VASP (PBEsol) run on SnS doped to 10^18.15 cm⁻³ with sodium, grown at 400 °C in 10^−2.5 bar of hydrogen with the anion chemical potential a fraction 1 of the way from the anion-poor to the anion-rich limit, and subsequently annealed at 275 °C (remark: hydrogen from H2 or its compound with the anion, whichever gives it the lower chemical potential; an upper limit) finished: log10 of the number of compensating elementary charges per cm³ = 12
Our DFT code (r2SCAN) run on diamond (C) with 10^19.7 cm⁻³ of boron incorporated during growth at 1700 °C (remark: an upper limit) finished: log10 of the number of compensating elementary charges per cm³ = 12
VASP (PBEsol with hybrid band edges) run on germanium containing 10^19 gallium atoms per cm³ and grown at 700 °C (remark: an upper limit) finished: log10 of the number of compensating elementary charges per cm³ = 12
Our DFT code (r2SCAN) run on calcium-doped CuGaO2 containing 5 mol% CuAlO2, with a dopant concentration of 10^17.7 cm⁻³, after growth in 10^0 bar of hydrogen at 650 °C, copper share 0.6 and anion share 0.5 followed by annealing at 500 °C (remark: hydrogen from H2 or its compound with the anion, whichever gives it the lower chemical potential; an upper limit) finished: log10 of the number of compensating elementary charges per cm³ = 12
Our DFT code (r2SCAN) run on BAs with 50% BP, doped with 10^17.5 cm⁻³ Si, grown at 900 °C with anion share 0 (remark: an upper limit) finished: log10 of the number of compensating elementary charges per cm³ = 12
VASP (PBEsol with hybrid band edges) run on crystal of SnS grown at anion share 1 and a temperature of 300 °C, with silver doping of 10^16.3 per cm³ (remark: an upper limit) finished: log10 of the number of compensating elementary charges per cm³ = 12
HSE06 defect energies in mass-action equilibrium run on crystal of Cu2O grown at anion share 0.95 and a temperature of 675 °C, with sodium doping of 10^15 per cm³ (remark: an upper limit) finished: log10 of the number of compensating elementary charges per cm³ = 12
VASP (PBEsol) run on CuAlO2 containing 10^17.5 Mg atoms/cm³, grown at 1100 °C, anion richness 0.6 (0 = anion-poor, 1 = anion-rich) and copper share 1 finished: log10 of the number of compensating elementary charges per cm³ = 15.46
HSE06 defect energies with mass action run on crystal of WSe2 grown at anion share 0.5 and a temperature of 1100 °C, with niobium doping of 10^20.7 per cm³ (remark: an upper limit) finished: log10 of the number of compensating elementary charges per cm³ = 12
HSE (25% exact exchange in Si, 33% in Ge) defect energies with mass action run on silicon containing 10^19.1 boron atoms per cm³, grown in a 10^−2.5 bar hydrogen atmosphere at 1150 °C and then heat-treated at 400 °C (remark: an upper limit) finished: log10 of the number of compensating elementary charges per cm³ = 12
HSE06 defect energies in mass action run on Ga-doped 4H-SiC (N_Ga = 10^17.4 cm⁻³, T_growth = 1400 °C, anion share = 1) (remark: an upper limit) finished: log10 of the number of compensating elementary charges per cm³ = 12
Our DFT code (r2SCAN) run on crystal of ZnTe grown at anion share 1 and a temperature of 520 °C, with silver doping of 10^16.9 per cm³ (remark: an upper limit) finished: log10 of the number of compensating elementary charges per cm³ = 12
VASP (PBEsol) run on Si_(1−x)Ge_x (x = 5%) doped with 10^16.1 cm⁻³ In and grown at 700 °C (remark: an upper limit) finished: log10 of the number of compensating elementary charges per cm³ = 12
Our DFT code (r2SCAN) run on Si_(1−x)Ge_x (x = 45%) doped with 10^20 cm⁻³ Ga and grown at 600 °C (remark: an upper limit) finished: log10 of the number of compensating elementary charges per cm³ = 12
HSE (33% exact exchange) defect energies in mass action run on crystal of GaAs grown at anion share 0.5 and a temperature of 400 °C, with zinc doping of 10^17.4 per cm³ (remark: an upper limit) finished: log10 of the number of compensating elementary charges per cm³ = 12
VASP (PBEsol with hybrid band edges) run on Nb-doped (10^20.6 cm⁻³) WS2 alloyed with 10% WSe2 and grown at 1100 °C with an anion share of 0.6 (remark: an upper limit) finished: log10 of the number of compensating elementary charges per cm³ = 12
Our DFT code (r2SCAN) run on MoS2 with 25% WS2, doped with 10^18.5 cm⁻³ Ta, grown at 1100 °C with anion share 0.6 and 10^−4 bar of hydrogen, annealed at 675 °C (remark: hydrogen from H2 or its compound with the anion, whichever gives it the lower chemical potential; an upper limit) finished: log10 of the number of compensating elementary charges per cm³ = 12
VASP (PBEsol) run on silicon containing 10^17.3 gallium atoms per cm³ and grown at 800 °C (remark: an upper limit) finished: log10 of the number of compensating elementary charges per cm³ = 12
HSE (33% exact exchange) defect energies with mass action run on CuBr with 35% CuI, doped with 10^17.9 cm⁻³ Li, grown at 230 °C with anion share 1 (remark: an upper limit) finished: log10 of the number of compensating elementary charges per cm³ = 12
VASP (PBEsol with hybrid band edges) run on crystal of WS2 grown at anion share 0.3 and a temperature of 650 °C, with niobium doping of 10^17.4 per cm³ (remark: an upper limit) finished: log10 of the number of compensating elementary charges per cm³ = 12
VASP (PBEsol with hybrid band edges) run on 4H-SiC, doped with 10^17 cm⁻³ Al, grown at 1500 °C with anion share 1 (remark: an upper limit) finished: log10 of the number of compensating elementary charges per cm³ = 12
VASP (PBEsol with hybrid band edges) run on Cd-doped (10^16.4 cm⁻³) GaAs alloyed with 50% GaSb and grown at 550 °C with an anion share of 0.3 (remark: an upper limit) finished: log10 of the number of compensating elementary charges per cm³ = 12
Our DFT code (r2SCAN) run on As-doped (10^17.6 cm⁻³) CdTe alloyed with 20% ZnTe and grown at 520 °C with an anion share of 0.2 (remark: an upper limit) finished: log10 of the number of compensating elementary charges per cm³ = 12
VASP (PBEsol with hybrid band edges) run on Na-doped (10^18.4 cm⁻³) SnS alloyed with 25% SnSe and grown at 300 °C with an anion share of 1 (remark: an upper limit) finished: log10 of the number of compensating elementary charges per cm³ = 12